formula  space group  system  method  remark  result
amorphous InGaZnO4 of low density (5.24 g/cm³)  -  Zn atom (bonded to 4 O at 1.85 to 2.15 Å), defect-free, quenched sample 4  r2SCAN meta-GGA  such values missed their lab check; a learned potential made the glass  ⁶⁷Zn C_Q -33.5 MHz; EFG asymmetry parameter η 0.58
the gas-phase dissociative ionization e⁻ + Fe(allyl) → Fe + allyl⁺ + 2 e⁻  -  -  CCSD(T)//ωB97X-D3(BJ)  not checked against measurements; a ground state's spin is unsure  thermodynamic threshold (T = 0 K) 9.42 eV
the gas-phase ion-pair formation e⁻ + RuClBr2 → RuBr2⁺ + Cl⁻ + e⁻  -  -  r2SCAN-D4//ωB97X-D3(BJ)  not checked against measurements; a ground state's spin is unsure  thermodynamic threshold (T = 0 K) 8.35 eV
the aqueous cleavage of the Ga-As bond of GaCl2(H2O)-AsH2 (a cluster model of GaAs) by acid hydrolysis with H3O⁺  -  3 further explicit waters, etchant at 1 mol/L, hydrolysis  PBE0-D3(BJ)/SMD//B3LYP-D4  this method missed its lab check; includes the metal's uptake of water; the metal may hold too few waters  free energy of the pre-reaction complex with respect to the isolated reactants at 25 °C 20.2 kJ/mol; ΔG(TS1) vs. separated reactants (H transfer, 25 °C) 50.5 kJ/mol; G_rel of the intermediate (bond retained, no new ligand but H₂O on the metal, T = 25 °C, isolated reactants as zero) 25.4 kJ/mol; ΔG(separated reactants → product complex) at 25 °C 20.3 kJ/mol
β-silicon nitride  P63/m  Ge-vacancy pair (Ge_{Si}–V_{N}), on the N site with 3 Si neighbours at a mean 1.74 Å, net spin 0 μB at charge -1 and 1 μB at charge -2, in a metastable form at charge -1  HISS  this method missed its lab check  (1-/2-) charge transition level above the VBM 5.31 eV; (1-/2-) charge transition level below the CBM 1.31 eV
interstitial O2 molecule in amorphous In-Ga-Zn oxide (In:Ga:Zn = 3:2:1)  -  at a site beside a void where it rests at charge 0 as a triplet O2 molecule, with O bonded to no metal, and O bonded to no metal, Fermi level at the conduction band minimum, against O2 gas  r2SCAN meta-GGA  a learned potential made the glass; not checked against measurements, and a related check on crystals missed; without dispersion; one site in one model  E_form, charge state 0 0.12 eV; E_form, charge state -1 0.42 eV
LaF3(0001) surface  -  ligand transfer F* + AlCl(CH3)2 → Cl* + AlF(CH3)2, which hands Cl to a top La atom (originally bonded to 9 F), 1.33 nm² cell  r2SCAN+rVV10  the saddle may be that of another motion  atomic charge of the reacting F atom at the transition state from Bader analysis -0.88 e; atomic charge of the reacting Al atom at the transition state from Bader analysis 2.42 e; atomic charge of the reacting Cl atom at the transition state from Bader analysis -0.76 e
RuCl adsorbate on Ru/Si-terminated RuSi(110) in the CsCl structure  -  -  RPBE//rev-vdW-DF2  the same calculation in rev-vdW-DF2 missed its lab check  E_form (ref. Ru(s), HCl(g), H2(g)) 0.36 eV